DFT results

fluorinated bixbyite In2O3(111) with 3.4 μ-F per nm², after each of 1.7 O per nm² was exchanged for 2 F, 1.78 nm² cell / r2SCAN+rVV10 (remark: from a provisional projection) / mean F-In ICOHP for added F bonded to 2 In -3.07 eV / average F–In ICOBI of added F atoms coordinated to 2 In 0.31
pristine InP(110) after adsorption of 2.0 HF/nm², 1.47 nm² cell / r2SCAN+rVV10 (remark: a rebuilt layer, which a real surface needn't reach; from a provisional projection) / mean F–In pair ICOHP for added F located more than 0.6 Å below the topmost of its 2 bonded In -3.16 eV / avg. F-In ICOBI bond order (added F bonded to 2 In, ≥1 of them over 0.6 Å above it) 0.33